1. La₃MgCo₈ (space group R3m, no. 160): DFT-r2SCAN La 5d PDOS per atom integrated over occupied states 2.8, centroid of the occupied La 5d PDOS (EF = 0) -2.46 eV, La 4f PDOS per atom integrated over occupied states 0.3, centroid of the occupied La 4f PDOS (EF = 0) -1.58 eV, Co 3d PDOS per atom integrated over occupied states 7.8, centroid of the occupied Co 3d PDOS (EF = 0) -2.24 eV
2. CrNiRh6 (space group P4/mmm): DFT-r2SCAN (remark: metallic, and in good metals electrons carry most of the heat) K/μ 1.73, longitudinal wave speed cL 6.14 km/s, vt 3.51 km/s, vm 3.90 km/s, Debye temperature 490 K, theoretical minimum κL 1.3 W/mK
3. CuInHfSe₄ (space group Imma, no. 74): DFT-r2SCAN E above hull 58 meV atom⁻¹, cohesive energy Ec 4.18 eV/atom, calculated density 6.71 g/cc, SOC-corrected formation energy -0.925 eV/atom
4. YIrGa₄ (space group Pmma, no. 51): DFT-r2SCAN main component Vzz of the EFG tensor at Y 5.91 ×10²¹ V/m², ηQ(Y) 0.75
5. Nb₂Cr₃Si (space group R3̄m, no. 166): DFT-r2SCAN ε2^inter(3 eV) 21, ε2^inter(5 eV) 12
6. RbPbAsO₄ (space group P2₁/m, no. 11): DFT-r2SCAN energy separation between the two highest valence bands 0.00 eV
7. Y₃Pt₂Ag (space group Cmmm, no. 65): DFT-r2SCAN ħω_p 5.34 eV, root-mean-square Fermi velocity 6.24 ×10⁵ m/s, ρ0λ product 11.4 ×10⁻¹⁶ Ω m², plasma frequency along the direction where it is lowest 4.79 eV, highest plasma frequency ωp in any direction 5.65 eV, product of resistivity and electron mean free path along the most favourable axis 10.1 ×10⁻¹⁶ Ω m²
8. Zr₂Ru (space group Cmcm, no. 63): DFT-r2SCAN average Bader volume of Zr 16.6 Å³, average Bader volume of Ru 24.1 Å³